Simulation summary

the reaction CH2NH* → CHNH* + H* on Mo/N-terminated β-Mo2N(001) / rev-vdW-DF2 (remark: this method missed its lab check) / barrier height from the adsorbed reactant to the transition state 0.40 eV / saddle-point energy with respect to the gaseous reactant -2.13 eV
the reaction CH3CCCCH3* → CH3CCCCH2* + H* on Mo(110) / optB88-vdW//rev-vdW-DF2 (remark: the same calculation in rev-vdW-DF2 missed its lab check) / barrier height from the adsorbed reactant to the transition state 0.67 eV
the reaction Rh(C2H4)(acac)* → Rh(C2H4)* + acac* on Rh(211), acac: acetylacetonate / RPBE//rev-vdW-DF2 / barrier height from the adsorbed reactant to the transition state 0.16 eV
the reaction SiClOCH(CH2N(CH3)2)(CH3)* → dmap* + SiCl* on Ni-terminated δ-Ni2Si(100) (axes b < a < c), dmap: 1-dimethylamino-2-propoxide / optB88-vdW//rev-vdW-DF2 (remark: the same calculation in rev-vdW-DF2 missed its lab check; the barrier may be far too high, as the path may not begin at the reactant's lowest pose) / barrier height from the adsorbed reactant to the transition state 1.19 eV
SiH(CH3)2(a) → SiHCH3(a) + CH3(a) on the iridium (111) surface / rev-vdW-DF2 (remark: this method missed its lab check; the path may rise further; only an estimate, as no saddle converged; a reactant or product has no intact minimum; further bonds break past the saddle) / barrier height from the adsorbed reactant to the transition state 0.10 eV
reaction SiCl2N(CH3)2* → SiClN(CH3)2* + Cl* on Si-terminated ZrSi2(021) (axes c < a < b) / r²SCAN+rVV10//rev-vdW-DF2 (remark: the same calculation in rev-vdW-DF2 missed its lab check; the barrier may be too low, as DFT didn't follow the whole path) / barrier height from the adsorbed reactant to the transition state 0.42 eV
the reaction SiF* → F* + Si* on Si-terminated hexagonal MoSi2(10-11) / RPBE//rev-vdW-DF2 / barrier height from the adsorbed reactant to the transition state 1.10 eV
*SiI3OH → *SiI2OH + *I on t-WSi2(112) (tetragonal phase, Si-terminated) / r²SCAN+rVV10//rev-vdW-DF2 (remark: the same calculation in rev-vdW-DF2 missed its lab check) / barrier height from the adsorbed reactant to the transition state 0.31 eV / saddle-point energy with respect to the gaseous reactant -0.58 eV
cyclo[CH(SiCl)CHCHCHCH]* -> (Cp)* + SiCl* on Si-terminated CoSi2(111) / RPBE//rev-vdW-DF2 / barrier height from the adsorbed reactant to the transition state 0.88 eV
elementary step CH3NCH2* → CH3NCH* + H* on the Al-terminated (110) surface of γ-TiAl / optB88-vdW//rev-vdW-DF2 (remark: the same calculation in rev-vdW-DF2 missed its lab check) / barrier height from the adsorbed reactant to the transition state 0.39 eV / saddle-point energy with respect to the gaseous reactant -1.13 eV
reaction Ti(N(CH3)2)2Cp(NH)* → Ti(N(CH3)2)Cp(NH)* + N(CH3)2* on N/Ti-terminated TiN(100) / r²SCAN+rVV10//rev-vdW-DF2 (remark: the same calculation in rev-vdW-DF2 missed its lab check) / barrier height from the adsorbed reactant to the transition state 0.58 eV
CH2C(C)C(CH3)CO(a) → CHC(C)C(CH3)CO(a) + H(a) on the Ru(10-15) facet / r²SCAN+rVV10//rev-vdW-DF2 (remark: the same calculation in rev-vdW-DF2 missed its lab check; the barrier may be far too high, as the path may not begin at the reactant's lowest pose) / barrier height from the adsorbed reactant to the transition state 1.03 eV
cleavage of hydrogen from surface-bound CHC, with C2 and H both staying adsorbed, on RuAl(100) terminated by aluminum / optB88-vdW//rev-vdW-DF2 (remark: the same calculation in rev-vdW-DF2 missed its lab check) / barrier height from the adsorbed reactant to the transition state 0.64 eV
elementary step *AlH2(Me-amd) → *AlH2 + *Me-amd on the Al/Sc termination of Al3Sc(111), Me-amd: N,N'-dimethylacetamidinate / optB88-vdW//rev-vdW-DF2 (remark: the same calculation in rev-vdW-DF2 missed its lab check; DFT didn't follow the whole path) / barrier height from the adsorbed reactant to the transition state 0.28 eV / saddle-point energy with respect to the gaseous reactant -1.21 eV
CHNH2(a) → NH2(a) + CH(a) on the nickel (111) surface / rev-vdW-DF2 (remark: this method missed its lab check) / barrier height from the adsorbed reactant to the transition state 0.83 eV
BH2Br(a) → BH2(a) + Br(a) on the W(110) facet / optB88-vdW//rev-vdW-DF2 (remark: the same calculation in rev-vdW-DF2 missed its lab check) / barrier height from the adsorbed reactant to the transition state 0.04 eV / saddle-point energy with respect to the gaseous reactant -2.87 eV
the reaction SiClF3* → SiClF2* + F* on Ni/Si-terminated NiSi(010) (axes b < a < c) / RPBE//rev-vdW-DF2 (remark: the reactant is unbound in this method, so this means little) / barrier height from the adsorbed reactant to the transition state 1.04 eV
the reaction CHCN* → CH* + CN* on Si-terminated NiSi2(111) / RPBE//rev-vdW-DF2 / barrier height from the adsorbed reactant to the transition state 1.80 eV
the reaction AlH3(N(CH3)3)* → AlH2(N(CH3)3)* + H* on Al-terminated θ-CuAl2(001) precovered with 1.1 acac per nm², 1.83 nm² cell, acac: acetylacetonate / rev-vdW-DF2 (remark: this method missed its lab check on clean surfaces' barriers) / barrier height from the adsorbed reactant to the transition state 0.56 eV / saddle-point energy with respect to the gaseous reactant -1.09 eV
elementary step CH3NH* → CH2NH* + H* at the Al/Ir-terminated (110) surface of IrAl / optB88-vdW//rev-vdW-DF2 (remark: the same calculation in rev-vdW-DF2 missed its lab check) / barrier height from the adsorbed reactant to the transition state 0.75 eV
the reaction Ni(acac)2* → Ni(acac)* + acac* on Al/Ni-terminated NiAl(110) precovered with 2.4 CH3 per nm², 1.64 nm² cell, acac: acetylacetonate / optB88-vdW//rev-vdW-DF2 (remark: the same calculation in rev-vdW-DF2 missed its lab check on clean surfaces' barriers; only an estimate, as no saddle converged) / barrier height from the adsorbed reactant to the transition state 0.69 eV
C2H5(a) → CH3CH(a) + H(a) on the Si-terminated (111) face of TiSi2, Strukturbericht C54 / optB88-vdW//rev-vdW-DF2 (remark: the same calculation in rev-vdW-DF2 missed its lab check) / barrier height from the adsorbed reactant to the transition state 0.91 eV
TaN(10-11) surface reaction CHC* → C2* + H* (ε phase, N-terminated slab) / rev-vdW-DF2 (remark: this method missed its lab check) / barrier height from the adsorbed reactant to the transition state 0.94 eV
splitting of SiCl3OCH3* into CH3O* and SiCl3* on the TaSi2(10-12) surface with silicon as the outermost layer / r²SCAN+rVV10//rev-vdW-DF2 (remark: the same calculation in rev-vdW-DF2 missed its lab check; DFT didn't follow the whole path) / barrier height from the adsorbed reactant to the transition state 0.46 eV / saddle-point energy with respect to the gaseous reactant -0.06 eV